Simulation summary

Crystal	Space group	System	Method	Remark	Result
gas-phase abstraction MoO2(acac)2 + H → MoO2(CH3C(O)CHC(CH2)O)(acac) + H2	-	acac: acetylacetonate	ωB97M-V//ωB97X-D3(BJ)	this method missed its lab check on activation energies	activation enthalpy at 298 K (from separated reactants, doublet path) 28.6 kJ/mol
electron-impact cracking of WCl4Br gas to WCl4⁺ + Br + 2e⁻	-	-	r2SCAN-D4//ωB97X-D3(BJ)	not checked against measurements	thermochemical threshold energy at 0 K 10.27 eV
gaseous In(O2CH)2	-	name: bis(formato)indium	CCSD(T)//ωB97X-D3(BJ)	not checked against measurements	vertical ionization energy 8.65 eV; adiabatic ionization energy 7.44 eV; vertical electron affinity 2.11 eV; adiabatic electron affinity 2.87 eV; anion vertical detachment energy 3.68 eV
Pt5AgSi	P4/mmm	-	hybrid DFT (HSE06)	not checked against measurements	product ρλ of resistivity and mean free path (constant mean free path, along a) 8.94 ×10⁻¹⁶ Ω m²; product ρλ of resistivity and mean free path (constant mean free path, along c) 8.50 ×10⁻¹⁶ Ω m²; product ρλ of resistivity and mean free path (constant mean free path, averaged over directions) 8.79 ×10⁻¹⁶ Ω m²